Formula & Symmetry & Case & Functional & Remark & Result \\
\hline
Co2FeSi & Fm-3m & Nb substituting for Fe, 1 in 8 & r²SCAN & - & unit-cell edge length a 5.637 angstrom; mean distance between the dopant and its 8 nearest neighbours 2.506 angstrom; volumetric strain based on volume per atom 2.138 % \\
Sc5In3N8 & P2/m & Ti substituting for Sc (site 3 of 4), 1 in 10 & r²SCAN & - & unit-cell edge length a 6.400 angstrom; lattice constant b 3.228 angstrom; length of lattice vector c 9.096 angstrom; mean distance between the dopant and its 6 nearest neighbours 2.205 angstrom; volumetric strain based on volume per atom -0.836 % \\
tetragonal Nb$_{4}$HfN$_{5}$ & I4/m, #87 & O$_\text{N}$ center (next to 2 Hf and 4 Nb), 1 in 20 & r²SCAN & - & unit-cell edge length a 7.100 angstrom; length of lattice vector c 4.373 angstrom; mean distance between the dopant and its 6 nearest neighbours 2.370 angstrom; volumetric strain based on volume per atom 0.243 % \\
corundum-type Ti$_{2}$O$_{3}$ & - & Pd$_\text{Ti}$ center, 1 in 16 & r²SCAN & - & unit-cell edge length a 5.085 angstrom; length of lattice vector c 13.91 angstrom; mean distance between the dopant and its 6 nearest neighbours 2.517 angstrom; volumetric strain based on volume per atom 0.633 % \\
MoO2 & Fm-3m & P substituting for O, 1 in 32 & r²SCAN & - & unit-cell edge length a 4.968 angstrom; mean distance between the dopant and its 4 nearest neighbours 2.289 angstrom; volumetric strain based on volume per atom 2.722 % \\
ilmenite-type SnCaO$_{3}$ & - & Sc$_\text{Ca}$ center, 1 in 14 & r²SCAN & - & unit-cell edge length a 5.516 angstrom; length of lattice vector c 15.17 angstrom; mean distance between the dopant and its 6 nearest neighbours 2.190 angstrom; volumetric strain based on volume per atom -0.351 % \\
monoclinic La$_{4}$As$_{2}$SbBi & P2/m, #10 & - & r²SCAN & - & unit-cell edge length a 7.821 angstrom; lattice constant b 4.516 angstrom; length of lattice vector c 7.878 angstrom \\
Ga8RuU2 & P4/mmm & indium dopant on a gallium site (site 2 of 3), with 6.25% indium & GGA-PBEsol & not the ground state & unit-cell edge length a 4.295 angstrom; length of lattice vector c 10.82 angstrom; mean distance between the dopant and its 12 nearest neighbours 3.019 angstrom; volumetric strain based on volume per atom 1.690 % \\
DyNi4Cd & F-43m & Er substituting for Dy, 1 in 4 & GGA-PBEsol & not the ground state & unit-cell edge length a 6.904 angstrom; mean distance between the dopant and its 16 nearest neighbours 2.896 angstrom; volumetric strain based on volume per atom -0.093 % \\
tetragonal ordered BeSn$_{0.5}$Ge$_{0.5}$P$_{2}$ & I$\bar{4}$, #82 & - & GGA-PBEsol & - & unit-cell edge length a 5.276 angstrom; length of lattice vector c 10.62 angstrom; density 3.745 g/cm3; mean NN distance 2.229 angstrom; average distance d$_{avg}$ from Be to the 4 nearest atoms 2.174 angstrom \\
orthorhombic Al$_{3}$Ti$_{4}$ & Cmmm, #65 & - & r²SCAN & - & unit-cell edge length a 5.148 angstrom; lattice constant b 8.910 angstrom; length of lattice vector c 4.935 angstrom; density 3.996 g/cm3; mean NN distance 2.573 angstrom; average distance d$_{avg}$ from Al to the 12 nearest atoms 2.784 angstrom \\
MgCd2ZnSe4 & P-42m & - & r²SCAN & - & unit-cell edge length a 5.967 angstrom; length of lattice vector c 5.970 angstrom \\